Calculated properties

| Compound | Space group | Case | Method | Result |
|---|---|---|---|---|
| RuZrCoO6 | #4 | - | r²SCAN+U | calculated smallest direct band-gap energy E_g,dir 0.53 eV |
| Ga2MgC2 | #164 | - | r²SCAN | total magnetic moment per atom 0.00 μ_B/atom |
| TiGeF8 | #148 | start: r²SCAN | GW (G0W0 from r²SCAN) | calculated energy band gap 8.12 eV |
| ilmenite zinc tin trioxide | - | - | derived from AFQMC on cohesion (with the RPA's size correction) | correlation energy contribution to cohesion 1.96 eV/atom |